Computed values

splitting of the silicon model compound Si(OH)₃-SiH₂SiH₃ at the Si-Si bond by the F⁻ anion in water, 3 additional explicit H₂O, etchant at 1 mol L⁻¹, associative reaction path / LC-ωPBE-D3(BJ)/SMD//B3LYP-D4 (remark: this method missed its lab check) / Gibbs free energy of activation ΔG‡ at 25 °C for the greatest climb from the reactants or any previously reached minimum 60.8 kJ/mol / log10(k_Eyring/s⁻¹) per bond at 25 °C with 1 mol/L etchant 2.1
aqueous oxidation of the Si-H bond of Si-H at a corner of a ten-atom cage cut from silicon and capped with H, as on a (111) face (a cluster model of silicon) by H2SO5, 3 additional explicit water molecules, 1 M preassociated etchant, single-step oxidation / r2SCAN-D4/SMD//B3LYP-D4 (remark: this method missed its lab check; B3LYP-D4 and ωB97M-V disagree, so the saddle may be misplaced) / Gibbs free energy of activation ΔG‡ at 25 °C for the greatest climb from the reactants or any previously reached minimum 67.7 kJ/mol / log₁₀(k_TST/s⁻¹) per bond (25 °C, [preassociated etchant] = 1 M) 0.9
the aqueous cleavage of the Zr-O bond of Zr(OH)3-OZr(OH)3 (a cluster model of ZrO2) by H2SO4, 3 further explicit waters, etchant at 1 mol/L, its parts already together, an alternative to the lowest path found, a path on which the metal first binds the new group / ωB97M-V/SMD//B3LYP-D4 (remark: this method missed its lab check; the metal has fewer neighbors than in many solids, so may react far more easily than its film; the metal may hold too few waters; ωB97M-V's barriers on metals are below measured ones; forms with a further bridge, which can be much lower, were left out) / Gibbs free energy of activation ΔG‡ at 25 °C for the greatest climb from the reactants or any previously reached minimum 51.2 kJ/mol
Zr silicate Zr-O scission by HF₂⁻ (Zr(OSiH₃)₂(OH)-OSiH₃ cluster, aqueous phase), microsolvated by 3 extra waters, 1 mol/L etchant, metal binds the entering ligand first / ωB97M-V/SMD//B3LYP-D4 (remark: this method missed its lab check; another path, with a much lower barrier, may be taken instead; the metal has fewer neighbors than in many solids, so may react far more easily than its film; the metal may hold too few waters; ωB97M-V's barriers on metals are below measured ones; forms with a further bridge, which can be much lower, were left out) / Gibbs free energy of activation ΔG‡ at 25 °C for the greatest climb from the reactants or any previously reached minimum 59.3 kJ/mol / log10(k_Eyring/s⁻¹) per bond at 25 °C with 1 mol/L etchant 2.4
the aqueous cleavage of the Si-O bond of Si(CH2CH2CF3)(CH3)2-OSiH3 (a cluster model of a silylated oxide or low-k film) by acid hydrolysis with H3O⁺, 3 further explicit waters, etchant at 1 mol/L, an alternative to the lowest path found, direct path with no adduct / ωB97M-V/SMD//B3LYP-D4 (remark: this method missed its lab check; probably too high, as the hydronium must stay beside the bond) / Gibbs free energy of activation ΔG‡ at 25 °C for the greatest climb from the reactants or any previously reached minimum 106.8 kJ/mol
Si–N bond cleavage in the silicon nitride cluster model Si(OH)₃-NHSi(OH)₃ by HF with HCl in aqueous solution, 3 more waters included explicitly, 1 mol dm⁻³ etchant with its components already associated, proceeds associatively / ωB97M-V/C-PCM//B3LYP-D4 (remark: this method missed its lab check; ωB97M-V's Si-N barriers are far below those from measured etch rates) / Gibbs free energy of activation ΔG‡ at 25 °C for the greatest climb from the reactants or any previously reached minimum 6.8 kJ/mol / log₁₀(k_TST/s⁻¹) per bond (25 °C, [preassociated etchant] = 1 M) 11.6
the aqueous cleavage of the Ge-N bond of Ge(OH)3-NHGeH3 (a cluster model of germanium oxynitride) by H2O2 (keeping its O-O bond), 3 further explicit waters, etchant at 1 mol/L, an alternative to the lowest path found, associative path / r2SCAN-D4/SMD//B3LYP-D4 (remark: this method missed its lab check) / Gibbs free energy of activation ΔG‡ at 25 °C for the greatest climb from the reactants or any previously reached minimum 43.9 kJ/mol
Si–Si bond scission by OH⁻ in water for the silicon model cluster Si(SiH₃)F₂–SiH₃, 6 additional explicit H₂O, etchant at 1 mol L⁻¹, associative reaction path / r2SCAN-D4/SMD//B3LYP-D4 (remark: this method missed its lab check; the vibrations don't confirm a saddle) / Gibbs free energy of activation ΔG‡ at 25 °C for the greatest climb from the reactants or any previously reached minimum 39.3 kJ/mol / log10(k_Eyring/s⁻¹) per bond at 25 °C with 1 mol/L etchant 5.9
the aqueous cleavage of the Si-N bond of Si(NH2)2(OH)-N(SiH3)2 (a cluster model of silicon nitride) by HF with HCl, 3 further explicit waters, etchant at 1 mol/L, its parts already together, associative path / ωB97M-V/C-PCM//B3LYP-D4 (remark: this method missed its lab check; probably overstates the barrier, as another protonated group would leave first; ωB97M-V's Si-N barriers are far below those from measured etch rates) / Gibbs free energy of activation ΔG‡ at 25 °C for the greatest climb from the reactants or any previously reached minimum 60.9 kJ/mol / log₁₀(k_TST/s⁻¹) per bond (25 °C, [preassociated etchant] = 1 M) 2.1
H₂O₂ attack on the Ge-O bond of Ge(OH)₃-OH in water, with the O-O bond of H₂O₂ kept intact, 3 additional explicit H₂O, etchant at 1 mol L⁻¹, associative reaction path / ωB97M-V/SMD//B3LYP-D4 (remark: this method missed its lab check) / Gibbs free energy of activation ΔG‡ at 25 °C for the greatest climb from the reactants or any previously reached minimum 55.5 kJ/mol / log10(k_Eyring/s⁻¹) per bond at 25 °C with 1 mol/L etchant 3.1 / decimal logarithm of the second-order Eyring rate coefficient per bond in dm³ mol⁻¹ s⁻¹ at 25 °C and infinite dilution 3.1
aqueous cleavage of the Si-O bond of SiF3-OAl(OH)3⁻ (a cluster model of a silicate of Al) by water, alternative associative route rather than the lowest found, in neat water with 3 additional explicit waters / r2SCAN-D4/SMD//B3LYP-D4 (remark: this method missed its lab check; the metal has fewer neighbors than in many solids, so may react far more easily than its film; the metal may hold too few waters; forms with a further bridge, which can be much lower, were left out) / Gibbs free energy of activation ΔG‡ at 25 °C for the greatest climb from the reactants or any previously reached minimum 44.2 kJ/mol
the aqueous cleavage of the Si-O bond of Si(OH)3-OB(OH)3⁻ (a cluster model of borosilicate glass) by HO2⁻ (keeping its O-O bond), 3 further explicit waters, etchant at 1 mol/L, associative path / ωB97M-V/SMD//B3LYP-D4 (remark: this method missed its lab check; continuum solvation is poor at so high a charge) / Gibbs free energy of activation ΔG‡ at 25 °C for the greatest climb from the reactants or any previously reached minimum 63.2 kJ/mol / log10(k_Eyring/s⁻¹) per bond at 25 °C with 1 mol/L etchant 1.7 / decimal logarithm of the second-order Eyring rate coefficient per bond in dm³ mol⁻¹ s⁻¹ at 25 °C and infinite dilution 1.7